First-principles data

PdCoBa2N (P4/mmm, tetragonal) was studied in DFT (r2SCAN), where its ratio of absorption cross-section to particle volume for a small sphere suspended in water at wavelengths of 400 to 700 nm equals 17 μm²/μm³ and its ratio of absorption cross-section to particle volume for a small sphere suspended in water at wavelengths of 700 to 1350 nm equals 4.8 μm²/μm³.
C8H8Ag2N6O7S (Cc, monoclinic) was studied in r2SCAN+rVV10, where its electron effective mass equals 11.00 mₑ.
Within r2SCAN+rVV10 shifted to the HSE06 gap, Na2TlBiCl6 (R3) is found to have a n_⊥c (λ = 589 nm) of 1.96 and an index of refraction along c at a wavelength of 589 nm of 1.94.
Within DFT (r2SCAN), In2Pt4ScY (P-6m2, hexagonal) is found to have an intensity reflection coefficient at 450 nm of 45 %, an intensity reflection coefficient at 550 nm of 43 %, an intensity reflection coefficient at 633 nm of 48 % and an intensity reflection coefficient at 650 nm of 50 %.
Within DFT (r2SCAN), KOH·H2O (P21/c, monoclinic) is found to have a shear modulus G of 12.2 GPa, an elastic modulus (E) of 32.1 GPa, a Poisson's coefficient ν of 0.31, a ρ_calc of 2.00 g/cc, a modulus of hydrostatic compression of 28.0 GPa and a universal anisotropy index A^U of 1.4.
RuMoP2 (P63/mmc, hexagonal) was studied in DFT (r2SCAN) (remark: metallic, and in good metals electrons carry most of the heat), where its bulk/shear modulus ratio equals 2.26, its longitudinal sound velocity v_L equals 6.94 km s⁻¹, its S-wave velocity V_S equals 3.66 km s⁻¹, its average speed of sound equals 4.10 km s⁻¹, its Debye temperature equals 503 K and its amorphous limit of the lattice thermal conductivity equals 1.4 W/(m·K).
Within r2SCAN+SOC, RbCsSiTe2Se (C2/m, monoclinic) is found to have a valence-band spin splitting Δ_v of 0.00 meV, a k-linear spin-splitting coefficient of the valence band of 0.00 eV Å, a spin splitting of the conduction band of 0.00 meV and a conduction-band spin-splitting coefficient α of 0.00 eV Å.
Mg2MnMoO6 (P1) was studied in r2SCAN+U, where its electron effective mass m_n* (density of states) equals 2.4 mₑ, its effective conduction band density of states (300 K) equals 9.4e+19 cm⁻³, its energy of the next same-spin conduction band above the lowest conduction band equals 0.68 eV, its energy of the opposite-spin conduction band minimum above the CBM equals 1.20 eV, its m_h* equals 1.6 mₑ and its effective hole mass for density of states calculations equals 1.6 mₑ.
Within r2SCAN shifted to the HSE06 gap, Ag4P3Se4 (P-1, triclinic) is found to have a refractive index at 589 nm in a direction 33° from the a axis of 3.17, a 589 nm refractive index along an indicatrix axis inclined at 16° to b of 3.22 and a 589 nm refractive index for polarization 46° off the c-axis of 3.48.
Within r2SCAN+rVV10, ScMgLiBr6 (P-31c, trigonal) is found to have a m_n* parallel to the (001) plane of 3.9 mₑ and an electron mass parallel to the c-axis of 44 mₑ.
ZnGa4Sn (P6/mmm) was studied in DFT (r2SCAN), where its Fermi-level DOS including spin-orbit effects equals 0.42 per eV per atom.
MgLaCa2N (P4/mmm, tetragonal) was studied in r2SCAN+rVV10, where its intensity reflection coefficient at 450 nm equals 55 %, its intensity reflection coefficient at 550 nm equals 38 %, its intensity reflection coefficient at 633 nm equals 35 % and its intensity reflection coefficient at 650 nm equals 33 %.
InAu2Pd5Ca2 (P4/mbm, tetragonal) was studied in DFT (r2SCAN), where its principal component of the electric field gradient at the calcium site equals -2.22 ×10²¹ V/m², its asymmetry parameter η of the Ca EFG tensor equals 0.12, its abs(C_Q) for Ca equals 2.19 MHz, its position of the highest-frequency peak in the calcium NQR spectrum equals 0.468 MHz, its principal component of the electric field gradient at the indium site equals -11.5 ×10²¹ V/m² and its asymmetry parameter η of the In EFG tensor equals 0.00.
Within r2SCAN+U+rVV10, WRb2Br6 (C2/m, monoclinic) is found to have a mean W spin magnetic moment including the spin polarization it induces of 2 μ_B.
RhSrTeO6 (P312, trigonal) was studied in DFT (r2SCAN), where its C11 equals 224 GPa, its C12 equals 113 GPa, its C13 equals 59.5 GPa, its C33 equals 112 GPa, its C44 equals 42.1 GPa and its C15 equals -15.1 GPa.
Within r2SCAN+rVV10, SnAgNaCl6 (P-31c, trigonal) is found to have a mean Bader atomic volume of sodium of 8.8 Å3, a mean Bader atomic volume of silver of 19.6 Å3, a mean Bader atomic volume of tin of 12.7 Å3 and a mean Bader atomic volume of chlorine of 29.8 Å3.
Sn4Rh3NiLa2 (P-4m2, tetragonal) was studied in DFT (r2SCAN), where its imaginary part of the interband dielectric function at 3 eV equals 8.1 and its imaginary part of the interband dielectric function at 5 eV equals 7.4.
Within DFT (r2SCAN), β-ytterbium borate is found to have a size of the spin moment per ytterbium atom with spin-orbit interaction included of 0.86 μ_B.
The Mössbauer hyperfine parameters of 99Ru in RuZr2B6 (Pbam, orthorhombic) was studied in DFT (r2SCAN), where its chemical isomer shift of Ru relative to ruthenium metal equals -0.27 mm/s, its eQV_zz(Ru) equals -0.22 mm/s, its principal component of the electric field gradient at the ruthenium site equals -2.86 ×10²¹ V/m² and its asymmetry parameter η of the Ru EFG tensor equals 0.09.
cesium thorate (C2/m, monoclinic) was studied in DFT (r2SCAN), where its energy separation between the two highest valence bands equals 0.02 eV.
Within r2SCAN shifted to the HSE06 gap, RhAg2TlF6 (R-3, rhombohedral) is found to have a direct absorption onset at α = 1 μm⁻¹ of 3.99 eV, a theoretical offset of the absorption onset above the band gap of 0.52 eV, a direct absorption onset at α = 10 μm⁻¹ of 4.41 eV, a direct-transition absorption coefficient α(589 nm) of 0.00 per μm and an ideal PCE at 0.5 μm absorber thickness (direct transitions only) of 0.0 %.
Within DFT (r2SCAN), Ca3Pd3Cu2 (Cmcm) is found to have a real relative permittivity (n² − k²) at 633 nm of -4.1 and an imaginary permittivity ε″ at 633 nm of 12.
barium aluminosilicate (P-3m1, trigonal) was studied in DFT (r2SCAN), where its mean Bader atomic volume of barium equals 26.7 Å3, its mean Bader atomic volume of aluminum equals 3.5 Å3, its mean Bader atomic volume of silicon equals 2.7 Å3 and its mean Bader atomic volume of oxygen equals 17.9 Å3.
C6H6N4S4 (C2/c, monoclinic) was studied in r2SCAN+rVV10, where its energy separation between the two highest valence bands equals 0.00 eV.